Simulation summary

formula & theory & remark & result \\
\hline
V_Se–Cl_Se vacancy–substitution complex, coplanar, in isolated monolayer 2H-WSe$_{2}$ & hybrid DFT (HSE06) & - & thermodynamically stable charge state with the Fermi level at mid-gap 0.00 e; maximum stable charge state 1 e; lower end of the range of stable charges -1 e \\
O_S in free-standing monolayer 2H-MoS$_{2}$ & r²SCAN+rVV10 & - & thermodynamically stable charge state with the Fermi level at mid-gap 0.00 e \\
interstitial tungsten embedded within a suspended 2H-phase WS$_{2}$ monolayer subjected to 2% equibiaxial tension & hybrid DFT (HSE06) & - & thermodynamically stable charge state with the Fermi level at mid-gap 0.00 e; maximum stable charge state 1 e; lower end of the range of stable charges 0.00 e \\
an adatom of Al on free-standing monolayer 1T-HfS2 & hybrid DFT (HSE06) & a further charge may be stable & thermodynamically stable charge state with the Fermi level at mid-gap 1 e; maximum stable charge state 2 e; lower end of the range of stable charges 0.00 e \\
interstitial Fe inside the layer in free-standing monolayer 2H-MoSe2 & rev-vdW-DF2 & - & thermodynamically stable charge state with the Fermi level at mid-gap 0.00 e \\
Pd_Se substitutional impurity in unsupported 2D penta-PdSe$_{2}$ & r²SCAN+rVV10 & - & thermodynamically stable charge state with the Fermi level at mid-gap 0.00 e \\
intralayer Cu interstitial in free-standing monolayer 2H-MoTe$_{2}$ & rev-vdW-DF2 & - & thermodynamically stable charge state with the Fermi level at mid-gap 0.00 e \\
O substituting for N in free-standing single-layer h-BN & dielectric-dependent range-separated hybrid r²SCAN & - & thermodynamically stable charge state with the Fermi level at mid-gap 1 e; maximum stable charge state 1 e; lower end of the range of stable charges 0.00 e \\
single Se adatom on a freestanding 1T-PtSe$_{2}$ monolayer & rev-vdW-DF2 & - & thermodynamically stable charge state with the Fermi level at mid-gap 0.00 e \\
single Ag adatom on a freestanding 1T-SnS$_{2}$ monolayer & r²SCAN+rVV10 & - & thermodynamically stable charge state with the Fermi level at mid-gap 1 e \\
C on S's site in free-standing monolayer WSSe (Janus 2H) & rev-vdW-DF2 & - & thermodynamically stable charge state with the Fermi level at mid-gap 0.00 e \\
an adatom of K on free-standing monolayer InSe & hybrid DFT (HSE06) & - & thermodynamically stable charge state with the Fermi level at mid-gap 1 e; maximum stable charge state 1 e; lower end of the range of stable charges 0.00 e \\